crystal	symmetry	system	theory	E_vac − E_VBM at the G0W0 level [eV]	electron affinity χ at the G_0W_0 level [eV]
Al2TiO5	P-1	(210) surface	G0W0 from r2SCAN, with the vacuum from r2SCAN	9.25	3.26